Q: What does PBE give for Os3WHf2 [P6_3/mmc]?
A: The crystallographic density D_x is 17.87 g/cm^3, the energy of cohesion is 8.11 eV/atom and the total density of states (TDOS) at E_F is 1.01 per eV per atom.

Q: What does r2SCAN+U give for CoLaSrO4 [C2/m]?
A: The crystallographic density D_x is 6.36 g/cm^3 and the energy above the convex hull of competing phases is -31 meV/atom.

Task: estimate the r²SCAN result for Heusler SnTiRu2.
Answer: crystallographic density D_x 10.02 g/cm^3, energy above the convex hull of competing phases -137 meV/atom and energy of cohesion 5.78 eV/atom

Q: What does r²SCAN give for AlAuMg [P-62m]?
A: The crystallographic density D_x is 7.77 g/cm^3, the energy above the convex hull of competing phases is 38 meV/atom, the energy of cohesion is 3.39 eV/atom and the total density of states (TDOS) at E_F is 0.33 per eV per atom.